Calculated properties

Within r2SCAN meta-GGA, a Ge_2Si≡Ge• centre near the interface of SiO2 on relaxed Si0.25Ge0.75(001) (z = 0.5 Å into Si0.25Ge0.75, with z = 0 at interface 2) (remark: one site in one model; shallow levels aren't counted) is found to have a stable charge from the valence band maximum to the conduction band minimum of Si0.25Ge0.75 of -1 e.